[rev-vdW-DF2] graphite (C) (space group P63/mmc), +2.4% equibiaxial strain in (0001), other strain components zero: calculated band gap = 0.00 eV; vs experiment: unstrained C (graphite, P63/mmc): band gap = 0.0 eV (0 K)
[vdW-DF-cx] H3 I1 Li4 (space group Pm-3m): calculated band gap = 3.46 eV
[GW (G0W0 from PBE)] trigonal Mg3Sb2: calculated band gap = 0.56 eV; vs experiment: band gap = 0.8 eV
[DFT-PBE] Au1 Cu6 Pt1 (space group Fm-3m): calculated band gap = 0.00 eV